Computed values

r2SCAN+D3(BJ)-ATM+SOC predicts that As3ScTe3Y5 (Cm) (remark: doubtful: it includes the strain energy of another functional's geometry) has a mixing enthalpy with respect to R-3m Sc2AsTe and R-3m Y2AsTe of 8.772 meV atom⁻¹.